DFT results

Co₂Cu₅Al in R-3m, +1.5% strain along [0001], no Poisson relaxation by PBEsol+DMFT → largest long-lived d-shell local moment in the paramagnetic state 0.994 μ_B, max. d-shell μ_inst 1.658 μ_B, quasiparticle mass enhancement factor m*/mb 2.662
Ni₂CuSe₆ in C2/m by PBEsol+DMFT → largest long-lived d-shell local moment in the paramagnetic state 0.057 μ_B, max. d-shell μ_inst 1.079 μ_B, quasiparticle mass enhancement factor m*/mb 1.089
Ti₂FePtCo₂Al₂ in P-4m2 by PBEsol+DMFT → largest long-lived d-shell local moment in the paramagnetic state 0.545 μ_B, max. d-shell μ_inst 1.674 μ_B, quasiparticle mass enhancement factor m*/mb 1.716
ScNbMnFe in P4₂/mmc, +4.5% biaxial strain parallel to (001), zero out-of-plane strain by PBEsol+DMFT → largest long-lived d-shell local moment in the paramagnetic state 1.063 μ_B, max. d-shell μ_inst 2.170 μ_B, quasiparticle mass enhancement factor m*/mb 1.913
Ba4CuAgIn2O8 in I4/mmm by PBEsol+DMFT → largest long-lived d-shell local moment in the paramagnetic state 0.003 μ_B, max. d-shell μ_inst 0.358 μ_B, quasiparticle mass enhancement factor m*/mb 1.000
LaCuNb₂O₇Cl in P4/mmm by PBEsol+DMFT → largest long-lived d-shell local moment in the paramagnetic state 0.860 μ_B, max. d-shell μ_inst 0.945 μ_B
MoFe₃B₄ in Pm by PBEsol+DMFT → largest long-lived d-shell local moment in the paramagnetic state 1.117 μ_B, max. d-shell μ_inst 1.995 μ_B, quasiparticle mass enhancement factor m*/mb 2.313
TaVMn in Imma by PBEsol+DMFT → largest long-lived d-shell local moment in the paramagnetic state 0.505 μ_B, max. d-shell μ_inst 2.033 μ_B, quasiparticle mass enhancement factor m*/mb 1.396
LaFe₂Si₂N in Cmmm by PBEsol+DMFT (remark: not the ground state) → largest long-lived d-shell local moment in the paramagnetic state 0.983 μ_B, max. d-shell μ_inst 1.910 μ_B, quasiparticle mass enhancement factor m*/mb 2.238
VTi₂Si₂C₅ in P3m1 by PBEsol+DMFT → largest long-lived d-shell local moment in the paramagnetic state 0.359 μ_B, max. d-shell μ_inst 1.706 μ_B, quasiparticle mass enhancement factor m*/mb 1.199
Ti₄O₅ in I4/m, +3% strain along [001], no Poisson relaxation by PBEsol+DMFT → largest long-lived d-shell local moment in the paramagnetic state 0.177 μ_B, max. d-shell μ_inst 1.438 μ_B, quasiparticle mass enhancement factor m*/mb 1.396
BaMoSe₃ in P6₃/mmc, at a pressure of 3 GPa by PBEsol+DMFT → largest long-lived d-shell local moment in the paramagnetic state 1.236 μ_B, max. d-shell μ_inst 2.083 μ_B
Ru₂Pt₄CoCu in C222 by PBEsol+DMFT → largest long-lived d-shell local moment in the paramagnetic state 0.888 μ_B, max. d-shell μ_inst 1.674 μ_B, quasiparticle mass enhancement factor m*/mb 1.588
Nb₃Ru₄Cu in I4/mmm by PBEsol+DMFT → largest long-lived d-shell local moment in the paramagnetic state 0.081 μ_B, max. d-shell μ_inst 1.704 μ_B, quasiparticle mass enhancement factor m*/mb 1.113
Ca₂La₂CuAgO₈ in Amm2, at the lattice parameters of Ba₂La₂CuAgO₈ by PBEsol+DMFT → largest long-lived d-shell local moment in the paramagnetic state 0.008 μ_B, max. d-shell μ_inst 0.404 μ_B
ReCoGe in P-62m, at the lattice parameters of MnCoGe by PBEsol+DMFT → largest long-lived d-shell local moment in the paramagnetic state 0.260 μ_B, max. d-shell μ_inst 1.401 μ_B, quasiparticle mass enhancement factor m*/mb 1.276
cobalt in Pm-3n by PBEsol+DMFT → largest long-lived d-shell local moment in the paramagnetic state 0.944 μ_B, max. d-shell μ_inst 1.658 μ_B, quasiparticle mass enhancement factor m*/mb 2.527
Ru₂IrO₆ in P-3m1, biaxially strained by -1.6% in the (0001) plane by PBEsol+DMFT → largest long-lived d-shell local moment in the paramagnetic state 0.101 μ_B, max. d-shell μ_inst 1.280 μ_B, quasiparticle mass enhancement factor m*/mb 1.076
FeAuSb4 in P2/m by PBEsol+DMFT → largest long-lived d-shell local moment in the paramagnetic state 0.396 μ_B, max. d-shell μ_inst 1.667 μ_B, quasiparticle mass enhancement factor m*/mb 1.340
MgV₂O₅ in Cmcm by PBEsol+DMFT → largest long-lived d-shell local moment in the paramagnetic state 1.018 μ_B, max. d-shell μ_inst 1.593 μ_B
LiCoN in Pmn2₁ by PBEsol+DMFT → largest long-lived d-shell local moment in the paramagnetic state 0.220 μ_B, max. d-shell μ_inst 1.554 μ_B, quasiparticle mass enhancement factor m*/mb 1.431
Ta₂NbB₄ in Immm by PBEsol+DMFT → largest long-lived d-shell local moment in the paramagnetic state 0.047 μ_B, max. d-shell μ_inst 1.669 μ_B, quasiparticle mass enhancement factor m*/mb 1.022
Ta₃Fe in Pm-3n by PBEsol+DMFT → largest long-lived d-shell local moment in the paramagnetic state 0.303 μ_B, max. d-shell μ_inst 1.891 μ_B, quasiparticle mass enhancement factor m*/mb 1.205
Hf₅Mn₄Cu in P4/mmm, -2.4% uniaxial deformation along [110] by PBEsol+DMFT → largest long-lived d-shell local moment in the paramagnetic state 0.756 μ_B, max. d-shell μ_inst 2.025 μ_B, quasiparticle mass enhancement factor m*/mb 1.442